Experimentally, HgSe (F-43m) has a bulk modulus of 53.8 GPa. r2SCAN+rVV10 gives wurtzite HgSe a bulk modulus of 53 GPa.

r2SCAN meta-GGA predicts that Pd₂Ni₂TiHf₂As₄ (space group Pm) has a bulk modulus of 143 GPa.

r2SCAN meta-GGA predicts that intermetallic Zr₄IrBi₂ (space group I4/mcm) has a bulk modulus of 89 GPa.

r2SCAN meta-GGA predicts that SrZnSn (space group P63/mmc) has a bulk modulus of 43 GPa.

r2SCAN meta-GGA predicts that Heusler InAg₂Tb has a bulk modulus of 87 GPa.

r2SCAN meta-GGA predicts that intermetallic Sc₂HfGa₆ (space group P6/mmm) has a bulk modulus of 101 GPa.

r2SCAN meta-GGA predicts that the titanium iron germanide Ti₄Fe₇Ge₆ (space group Im-3m) has a bulk modulus of 126 GPa.

r2SCAN+U predicts that LuTiO3 (space group Cc) has a bulk modulus of 167 GPa.